[PET-OMat-S (machine-learned potential)] Ti6IrPd (Pm-3), Ag substituting for Ir, 1 in 4: substitution energy = 2.35 eV
[HSE] Si2CN4 (Aea2, No. 41), Ge on the C site, on 1 of 4 sublattice sites: substitution energy = 3.20 eV